Simulation summary

## Ce2Co2SiGeH2 [#99], (1+1) SL
MACE-MPA-0 (machine-learned potential) results
Hill-averaged shear modulus GH: 58.63 GPa
Hill-averaged Young's modulus: 146.0 GPa
max. Γ phonon freq. (computed cell): 868.8 cm^-1
polycrystalline Poisson's ratio ν (Hill average): 0.245
longitudinal wave velocity of the polycrystalline aggregate: 4.916 km s⁻¹
transverse sound velocity vt of the polycrystalline aggregate: 2.858 km s⁻¹

## YInAl2 [#123]
PET-OMat-S (machine-learned potential) results
Hill-averaged shear modulus GH: 39.57 GPa
Hill-averaged Young's modulus: 98.25 GPa
C11: 105.2 GPa
C12: 50.68 GPa
C13: 33.84 GPa
C33: 122.9 GPa

## Co4Si [#87]
PET-OMat-S (machine-learned potential) results
Hill-averaged shear modulus GH: 86.19 GPa
Hill-averaged Young's modulus: 223.6 GPa
C11: 268.6 GPa
C12: 136.2 GPa
C13: 145.5 GPa
C33: 259.7 GPa

## AgPtCu2 [#10], (1+1) SL
PET-OMat-S (machine-learned potential) results
Hill-averaged shear modulus GH: 47.15 GPa
Hill-averaged Young's modulus: 128.0 GPa
polycrystalline Poisson's ratio ν (Hill average): 0.357
longitudinal wave velocity of the polycrystalline aggregate: 4.138 km s⁻¹
transverse sound velocity vt of the polycrystalline aggregate: 1.950 km s⁻¹
Debye characteristic temperature from elastic data: 268.6 K

## Mg2TiVIr2Zn2 [Pmn21], 2 + 2 superlattice
SevenNet-0 (machine-learned potential) results
Hill-averaged shear modulus GH: 22.41 GPa
Hill-averaged Young's modulus: 63.41 GPa
polycrystalline Poisson's ratio ν (Hill average): 0.414
longitudinal wave velocity of the polycrystalline aggregate: 4.115 km s⁻¹
transverse sound velocity vt of the polycrystalline aggregate: 1.573 km s⁻¹
Debye characteristic temperature from elastic data: 214.5 K

## Mo2Pd3Au3 [#59], (2+2) SL
PET-OMat-S (machine-learned potential) results
Hill-averaged shear modulus GH: 56.70 GPa
Hill-averaged Young's modulus: 154.2 GPa
polycrystalline Poisson's ratio ν (Hill average): 0.360
longitudinal wave velocity of the polycrystalline aggregate: 4.272 km s⁻¹
transverse sound velocity vt of the polycrystalline aggregate: 2.000 km s⁻¹
Debye characteristic temperature from elastic data: 265.2 K

## Mo2RhCo [#59]
SevenNet-0 (machine-learned potential) results
Hill-averaged shear modulus GH: 28.05 GPa
Hill-averaged Young's modulus: 81.31 GPa
max. Γ phonon freq. (computed cell): 223.9 cm^-1
polycrystalline Poisson's ratio ν (Hill average): 0.449
longitudinal wave velocity of the polycrystalline aggregate: 5.381 km s⁻¹
transverse sound velocity vt of the polycrystalline aggregate: 1.635 km s⁻¹

## Pd2AuZn [#123]
PET-MAD-S 1.6 (machine-learned potential) results
Hill-averaged shear modulus GH: 54.35 GPa
Hill-averaged Young's modulus: 144.5 GPa
C11: 196.0 GPa
C12: 92.63 GPa
C13: 127.9 GPa
C33: 185.5 GPa

## LiMgIr4Sn4 [#11], (2+2) SL
MACE-MPA-0 (machine-learned potential) results
Hill-averaged shear modulus GH: 43.08 GPa
Hill-averaged Young's modulus: 115.3 GPa
polycrystalline Poisson's ratio ν (Hill average): 0.339
longitudinal wave velocity of the polycrystalline aggregate: 3.954 km s⁻¹
transverse sound velocity vt of the polycrystalline aggregate: 1.954 km s⁻¹
Debye characteristic temperature from elastic data: 245.8 K

## Ba4Sr6PdPt [#47], (1+1) SL
MACE-MPA-0 (machine-learned potential) results
Hill-averaged shear modulus GH: 8.06 GPa
Hill-averaged Young's modulus: 20.42 GPa
polycrystalline Poisson's ratio ν (Hill average): 0.266
longitudinal wave velocity of the polycrystalline aggregate: 2.576 km s⁻¹
transverse sound velocity vt of the polycrystalline aggregate: 1.454 km s⁻¹
Debye characteristic temperature from elastic data: 130.7 K

## NiGe2 [Fm-3m]
SevenNet-0 (machine-learned potential) results
Hill-averaged shear modulus GH: 17.26 GPa
Hill-averaged Young's modulus: 48.98 GPa
C11: 126.7 GPa
C12: 87.19 GPa
C44: 15.77 GPa
max. Γ phonon freq. (computed cell): 189.3 cm^-1

## YbPtPb2 [P4/mmm]
DFT-PBEsol results
Hill-averaged shear modulus GH: 26.85 GPa
Hill-averaged Young's modulus: 71.93 GPa
C11: 106.4 GPa
C13: 56.03 GPa
C33: 93.70 GPa
C44: 33.17 GPa

## FeCoPt6 [#225], (1+1) SL
PET-OMat-S (machine-learned potential) results
Hill-averaged shear modulus GH: 81.44 GPa
Hill-averaged Young's modulus: 213.0 GPa
polycrystalline Poisson's ratio ν (Hill average): 0.308
longitudinal wave velocity of the polycrystalline aggregate: 4.028 km s⁻¹
transverse sound velocity vt of the polycrystalline aggregate: 2.122 km s⁻¹
Debye characteristic temperature from elastic data: 288.0 K

## Ba2CuAgSb2 [#187], (1+1) SL
PBEsol+D3(BJ) results
Hill-averaged shear modulus GH: 34.83 GPa
Hill-averaged Young's modulus: 85.93 GPa
max. Γ phonon freq. (computed cell): 190.7 cm^-1
polycrystalline Poisson's ratio ν (Hill average): 0.234
longitudinal wave velocity of the polycrystalline aggregate: 3.843 km s⁻¹
transverse sound velocity vt of the polycrystalline aggregate: 2.265 km s⁻¹

## Hf2Ru2SiGe [#187], (1+1) SL
MACE-MPA-0 (machine-learned potential) results
Hill-averaged shear modulus GH: 45.92 GPa
Hill-averaged Young's modulus: 126.1 GPa
C11: 283.3 GPa
C12: 227.2 GPa
C13: 81.95 GPa
C33: 215.2 GPa

## α-diplatinum silicide
PET-OMat-S (machine-learned potential) results
Hill-averaged shear modulus GH: 58.95 GPa
Hill-averaged Young's modulus: 161.4 GPa
C11: 279.5 GPa
C12: 195.9 GPa
C13: 170.0 GPa
C33: 235.8 GPa

## La2AuZnSiGe [#187], (1+1) SL
PET-MAD-S 1.6 (machine-learned potential) results
Hill-averaged shear modulus GH: 40.13 GPa
Hill-averaged Young's modulus: 101.3 GPa
C11: 137.3 GPa
C12: 50.35 GPa
C13: 43.87 GPa
C33: 99.05 GPa

## CoNiFeCu [#25], (1+1) SL
PET-OMat-S (machine-learned potential) results
Hill-averaged shear modulus GH: 67.57 GPa
Hill-averaged Young's modulus: 178.3 GPa
polycrystalline Poisson's ratio ν (Hill average): 0.319
longitudinal wave velocity of the polycrystalline aggregate: 5.400 km s⁻¹
transverse sound velocity vt of the polycrystalline aggregate: 2.781 km s⁻¹
Debye characteristic temperature from elastic data: 413.6 K

## Ba2Mg4CoPt [C2/m], 2 + 2 superlattice
MACE-MPA-0 (machine-learned potential) results
Hill-averaged shear modulus GH: 22.17 GPa
Hill-averaged Young's modulus: 54.78 GPa
polycrystalline Poisson's ratio ν (Hill average): 0.235
longitudinal wave velocity of the polycrystalline aggregate: 3.641 km s⁻¹
transverse sound velocity vt of the polycrystalline aggregate: 2.142 km s⁻¹
Debye characteristic temperature from elastic data: 235.9 K

## Fe3Pt4Ni [#139]
MACE-MPA-0 (machine-learned potential) results
Hill-averaged shear modulus GH: 88.01 GPa
Hill-averaged Young's modulus: 231.7 GPa
C11: 316.9 GPa
C12: 186.3 GPa
C13: 168.5 GPa
C33: 239.4 GPa

## Ba2La2Cu2Se3S3 [P-1], 2 + 2 superlattice
PET-MAD-S 1.6 (machine-learned potential) results
Hill-averaged shear modulus GH: 24.22 GPa
Hill-averaged Young's modulus: 61.73 GPa
polycrystalline Poisson's ratio ν (Hill average): 0.274
longitudinal wave velocity of the polycrystalline aggregate: 3.936 km s⁻¹
transverse sound velocity vt of the polycrystalline aggregate: 2.195 km s⁻¹
Debye characteristic temperature from elastic data: 240.0 K

## Cd2In2BiSbSe2 [Pm], 1 + 1 superlattice
PET-OMat-S (machine-learned potential) results
Hill-averaged shear modulus GH: 15.49 GPa
Hill-averaged Young's modulus: 40.59 GPa
polycrystalline Poisson's ratio ν (Hill average): 0.310
longitudinal wave velocity of the polycrystalline aggregate: 3.140 km s⁻¹
transverse sound velocity vt of the polycrystalline aggregate: 1.649 km s⁻¹
Debye characteristic temperature from elastic data: 168.9 K

## Y2Hf4C3N3 [#10], (1+1) SL
PET-OMat-S (machine-learned potential) results
Hill-averaged shear modulus GH: 157.2 GPa
Hill-averaged Young's modulus: 375.7 GPa
polycrystalline Poisson's ratio ν (Hill average): 0.195
longitudinal wave velocity of the polycrystalline aggregate: 6.356 km s⁻¹
transverse sound velocity vt of the polycrystalline aggregate: 3.911 km s⁻¹
Debye characteristic temperature from elastic data: 545.6 K

## Ba4Hg3Ga [#25]
PET-OMat-S (machine-learned potential) results
Hill-averaged shear modulus GH: 6.09 GPa
Hill-averaged Young's modulus: 16.65 GPa
max. Γ phonon freq. (computed cell): 99.94 cm^-1
polycrystalline Poisson's ratio ν (Hill average): 0.366
longitudinal wave velocity of the polycrystalline aggregate: 2.097 km s⁻¹
transverse sound velocity vt of the polycrystalline aggregate: 0.965 km s⁻¹